Computed values

At the r²SCAN level, cubic In2CaGe in Fm-3m, No. 225 shows a formation energy of -0.12 eV/atom. According to LDA, rhombohedral IrCoGe2Si2 in R-3m, No. 166 (remark: doubtful: it includes the strain energy of another functional's geometry) has a formation energy of -0.36 eV/atom. At the r²SCAN level, rhombohedral CaTlInPbCl6 in R3, No. 146 shows a formation energy of -1.64 eV/atom. According to LDA, monoclinic Te2SbAsCl2 in Cm, No. 8 (remark: doubtful: it includes the strain energy of another functional's geometry) has a formation energy of -0.50 eV/atom.